Calculated properties

## zinc-blende AsIn, H interstitial, charge +1
HSE06 (partly with r2SCAN force constants) + T-matrix results
remark: not checked against measurements; the defect's scattering is probably a little low; a charged defect's resonance can depend on the cell's size; rough, as an atom is too loosely held to be harmonic
lowest resonant phonon-scattering frequency, sharp or broad, from the scattering phase shifts: 2.4 THz

## reaction NiCp(NO)* → Ni(Cp)* + NO* on Ni-terminated δ-Ni2Si(100) (axes b < a < c) precovered with 3.8 Cl per nm², 1.05 nm² cell
harmonic transition-state theory on RPBE//rev-vdW-DF2 results
remark: the layer rearranges into a higher form than its reference, and a lower one may exist; may be too fast, as any rise to the separated fragments isn't counted
log10 γ (reaction probability per gas-phase collision with the surface, no blocking by the layer, 300 °C): -3.8

## additional Sn atom in porous low-k organosilicate (SiCOH) containing two CH3 groups for every three Si, charge 0, mean over cells
r2SCAN meta-GGA results
remark: not checked against measurements; the glass is a bond-switching model
migration barrier over 10 Å from the lowest-energy site: 2.11 eV

## wurtzite GaN, Ge incorporated on the Ga sublattice next to Fe incorporated on the Ga sublattice, charge +1, spin 5/2, about Cs symmetry, nucleus: Ga with 4 N at 1.94 to 1.95 Å, 3.18 Å from the atom with the most spin, mean of 2 alike
HSE06 hybrid DFT results
remark: the isotropic part lacks core polarization
⁶⁹Ga isotropic hyperfine coupling: 5.41 MHz
b(⁶⁹Ga) (axial hf term, A∥ = a + 2b): 0.98 MHz

## OH-terminated anatase TiO2(001) (4.7 terminal OH nm⁻²), surface Ti atom (bonded to 6 O; 1.5 Å below the adsorbate-free surface's top heavy atom) beside intact adsorbed SiHCl3, coverage 0.78 per nm²
r2SCAN+rVV10 results
remark: the real surface's full reconstruction is left out
Ti-O bond length (min): 1.80 angstrom
Ti-O bond length (max): 2.14 angstrom

## OH-terminated amorphous InGaZnO4 (6.9 OH nm⁻²), surface O atom (bonded to H, and to Zr of the adsorbate; accepting an H bond from O, donating an H bond to O; 1.5 Å below the adsorbate-free surface's top heavy atom) beside the adsorbed product of the step O-H* + O-Zr(NMe2)3* → (O)2Zr(NMe2)2* + HNMe2 (earlier: Zr(NMe2)4 binds at O-H and loses NMe2 as HNMe2), coverage 0.86 per nm²
r2SCAN+rVV10 results
remark: one small patch, and a learned potential made the glass; the surface is metastable, as it has a lower form; the product may have lower forms
O–H bond length: 0.97 angstrom
interatomic distance of the O-Zr bond (substrate to adsorbate): 2.03 angstrom
H···O distance of the donated hydrogen bond: 1.88 angstrom
H···acceptor distance of the hydrogen bond accepted from O: 1.91 angstrom

## amorphous In-Ga oxide (In:Ga = 1:5), O atom (bonded to 1 In and 2 Ga; 3.66 Å from the defect) at interstitial H (charge +1; as a hydroxyl; nearest metals Ga at 2.3 Å, Ga at 2.5 Å, Ga at 2.7 Å, In at 2.9 Å and In at 3.1 Å)
r2SCAN meta-GGA results
remark: not checked against measurements; a learned potential made the glass; without the cell's charged background, about 0.2 eV higher per unit of positive charge; with the core hole its sign may differ
initial-state O 1s core-level binding energy shift relative to the O average in the defect-free film: 0.26 eV
defect-induced initial-state shift in the O 1s binding energy of the same atom: -0.03 eV

## reaction [NbO(C2H3O2)(OH)2(H2O)2](aq) ⇌ [NbO(C2H3O2)(OH)3(H2O)]⁻(aq) + H⁺(aq), ligand, in any protonation state: acetate
ωB97M-V/C-PCM//B3LYP-D4 with no outer waters and a literature proton hydration energy results
remark: the same calculation in ωB97M-V/SMD missed its lab check
acid dissociation constant (pKa) at 25 °C: 2.5

## diamond cubic Si, Cl interstitial next to a substitutional C impurity, net spin 0 μB at charge +1 and 1 μB at charge 0
DD-r2SCAN results
remark: such values missed their lab check
ΔE_rel at q = +1, initial geometry q = 0: 0.22 eV
S (q = +1, from the q = 0 geometry): 7.8
effective phonon energy ħΩ in charge state +1, along the +1/0 configuration coordinate: 29 meV
effective phonon energy ħΩ in charge state 0, along the +1/0 configuration coordinate: 24 meV
PL band width W(0 K) for hole capture by the 0 state: 0.18 eV

## Cd(CH2N5)(H2O)5+ + CH2N5- = Cd(CH2N5)2(H2O)4 + H2O (aqueous), ligand, in any protonation state: 5-aminotetrazolate
PBE0-D3(BJ)/SMD//B3LYP-D4 with 12 explicit outer waters results
remark: the same calculation in ωB97M-V/SMD missed its lab check; the method's mean absolute error on like measurements is 3.3 log units
lg K for complex formation at 25 °C: 0.9

## HfO2 [#29], Y incorporated on the Hf sublattice next to Y incorporated on the Hf sublattice, charge -1, spin 1/2, about C1 symmetry, nucleus: Hf with 7 O at 2.03 to 2.28 Å, 4.51 Å from the atom with the most spin
HSE06 hybrid DFT results
remark: this charge is never the stable one; the electron may be partly the host's own; the isotropic part lacks core polarization
¹⁷⁷Hf isotropic hyperfine parameter a_iso: 2.55 MHz
axial part (A∥ − A_iso)/2 of the ¹⁷⁷Hf hyperfine tensor: 2.18 MHz

## dissociation of adsorbed AlH3(N(CH3)3) into adsorbed AlH3 and adsorbed N(CH3)3 on Ru(0001) with 5.9 Cl nm⁻² preadsorbed, 1.02 nm² cell
rev-vdW-DF2 results
remark: the barrier may be too high, as the path starts above the reactants' lowest state
TS Al···N distance (bond cleavage): 2.99 angstrom
absolute value of the transition-state imaginary frequency, frozen slab: 48 1/cm
net Bader charge on the adsorbate in the activated complex: 0.64 e
zero-point energy contribution to the forward activation barrier: -0.05 eV